| formula | symmetry | system | theory | net p-electron spin within the atom's projector augmented-wave sphere [electrons] |
|---|---|---|---|---|
| monoclinic hafnium(IV) oxide | P2$_1$/c | technetium-on-hafnium substitution, charge -1, spin 1, about C1 symmetry, nucleus: O with 2 Hf at 2.03 to 2.10 Å and 1 Tc at 2.09 Å, 2.09 Å from the atom with the most spin | HSE06 | 0.012 |